DFT-LDA predicts that a neutral Zr-site vacancy (12-fold site) in Co4 Ge2 Si2 Zr3 (space group Immm) (calculated in a cell of 33 atoms) has a DOS near E<sub>F</sub> (about ±0.4 eV) of 0.815 states/eV per atom.
optB88-vdW predicts that Br substituting for N in WC-type MoN (space group P-6m2) (5.56% Br) has a DOS near E<sub>F</sub> (about ±0.4 eV) of 0.581 states/eV per atom.